| Formula | Case | Functional | Remark | Energy relative to the polar form [meV per 5-atom cell] |
|---|---|---|---|---|
| single-layer In2S3 with an α-In2Se3-type structure | in a form that is polar, but stacked as AbBaC, on its own relaxed lattice | LDA | not checked against measurements | 7.46 |